r²SCAN on r²SCAN+rVV10 geometries gives a surface O atom (bonded to 4 Ga; 1.6 Å below the adsorbate-free surface's top heavy atom) beside reacted AsH3 (split into AsH2 (on Ga) and H (on O)) on beta-Ga2O3 (010) (clean surface) (adsorbate coverage of 0.73 per nm²) (remark: the surface is metastable, as it has a lower form; other products may be lower) a net Bader charge of the oxygen atom in the ground state of -1.30 e and an O Bader charge (core-hole state, incl. hole charge) of -0.81 e.
r²SCAN gives an isolated 1.41 nm thick (100) slab of Mo3Si [Pm-3n, no. 223] (transport at 300 K along the in-plane <100> axis of higher resistivity, slab of 11 atomic layers ending in Mo/Si planes on both sides) (remark: not checked against measurements) a ballistic conductance per unit width G/W of 13.1 G₀/nm, a ballistic conductance per unit area of 0.722 ×10¹⁵ S/m², a ballistic conductance per unit area relative to bulk of 0.874 and a conductivity normalised by its bulk value at the same constant τ of 0.545.
r²SCAN ΔSCF on r²SCAN+rVV10 geometries gives an O atom (bonded to Mo) of intact adsorbed MoO2Cl2 on bare bixbyite Y2O3(111) (coverage 0.52 per nm²) (remark: its lab check passed, but had no case like this; partly dissociated, with a bond stretched by over 18%; at best metastable, as a reacted form is lower) an initial-state contribution to the O 1s core-level shift relative to the substrate peak of 2.52 eV.
r²SCAN with semicore states gives an O atom (bonded to 1 In and 2 Ga at 1.85 to 2.02 Å) in amorphous ternary oxide containing indium and gallium in a mole ratio of 1 to 5 (pristine, quenched model 8) (remark: such values missed their lab check; a learned potential made the glass) a ¹⁷O NMR quadrupolar coupling parameter C_Q of 5.41 MHz.
LAK on r²SCAN geometries predicts that a Zn atom (bonded to 3 O and 1 H; to 4 O without the defect; 1.85 Å from the defect) at an O vacancy holding one H (charge +1; as H on metal; the missing O was bonded to 4 Zn; nearest metals Zn at 1.6 Å, Zn at 2.0 Å, Zn at 2.1 Å, Zn at 2.9 Å and Zn at 3.5 Å) in amorphous Ga-Zn oxide (Ga:Zn = 1:5) (remark: such values missed their lab check; a learned potential made the glass) has a C_Q (e²qQ/h) of ⁶⁷Zn of 17.7 MHz.
optB88-vdW//rev-vdW-DF2 predicts that the reaction RhCl3* → RhCl2* + Cl* on Rh(111) precovered with 23.8 B per nm² (1.01 nm² cell) (remark: the same calculation in rev-vdW-DF2 missed its lab check on clean surfaces' barriers; the layer has a lower arrangement that the search missed; the saddle has no imaginary mode on a rigid slab; the surface itself rearranges; counts from the reactant's rearranged layer; the saddle is mainly another motion than the bond's breaking; the clean surface's value is doubtful) has a ΔE_a,app (covered − clean), with gas-phase reference states of -0.98 eV.
r²SCAN+rVV10 on rescaled rev-vdW-DF2 geometries gives Ta in place of one Ni atom in the top plane of the ferromagnetic Ni(111) surface (remark: the same calculation in rev-vdW-DF2 missed its lab check on pure metals) an E_f(Ta_Ni) vs. solid Ta and FM bulk Ni of -0.26 eV and a segregation energy relative to the equivalent site 4.0 Å below the surface (negative if this site is favored) of 0.24 eV.
GGA-PBEsol predicts that interstitial antimony in periclase (MgO) (in the lowest-energy configuration along its migration path) (remark: not checked against measurements) has a V_rel (q = -1, E_F = VBM) of 52.7 Å^3 and a relaxation volume ΔV_rel of the -1 charge state, Fermi energy at the conduction band edge of 43.0 Å^3.
r²SCAN predicts that an O atom (bonded to 1 In and 2 Ga; 1.90 Å from the defect) at interstitial H (charge +1; as a hydroxyl; nearest metals Ga at 2.4 Å, Ga at 2.5 Å, Ga at 2.5 Å, Ga at 2.6 Å and In at 3.2 Å) in amorphous ternary oxide containing indium and gallium in a mole ratio of 1 to 1 (remark: not checked against measurements; a learned potential made the glass; without the cell's charged background, about 0.2 eV higher per unit of positive charge; with the core hole its sign may differ) has an O 1s binding energy shift in the initial-state approximation, relative to the O mean in the pristine film of 0.08 eV and a defect-induced initial-state shift in the O 1s binding energy of the same atom of 0.45 eV.
RPBE//rev-vdW-DF2 predicts that decomposition of adsorbed CHCCHCHCHC to adsorbed CCHCHCHC and adsorbed CH on the Pt(111) surface has an activation energy (E_a) relative to the adsorbed reactant state of 1.20 eV.
GGA-PBEsol gives Sb diffusion along the (11-21)[1-100] symmetric tilt grain boundary in hcp Ru (remark: the same calculation in r2SCAN missed its lab check) a Q = E_f + E_m along [1-100] (E_f = 0 if no defect must form) of 3.36 eV, a Q = E_f + E_m along [11-2-6] (E_f = 0 if no defect must form) of 3.36 eV, a change in diffusion activation energy from bulk to boundary (direction of lowest activation energy) of -1.65 eV and an activation enthalpy of s·δ·D_gb relative to volume diffusion, lowest-energy direction of -2.24 eV.
r²SCAN + T-matrix and Boltzmann transport gives erbium substituting for indium in bixbyite In2O3 (In site with C2 symmetry, charge state +2, free-carrier scattering neglected) (remark: this method missed its lab check on dopants that give free carriers; the defect's scattering is probably a little low) a threshold defect concentration (10% decrease in lattice thermal conductivity κ_lat, 300 K) of 4e+19 per cm³ and a threshold defect concentration (50% decrease in lattice thermal conductivity κ_lat, 300 K) of 7.4e+20 per cm³.